1. TaPtSi (space group Pnma): DFT (r2SCAN) Ta 5d orbital occupancy per atom 4.2, Ta 5d-band center vs. E_F (occupied states) -3.06 eV, Pt 5d orbital occupancy per atom 8.9, Pt 5d-band center vs. E_F (occupied states) -5.12 eV, Si 3p orbital occupancy per atom 3.0, Si 3p-band center vs. E_F (occupied states) -5.13 eV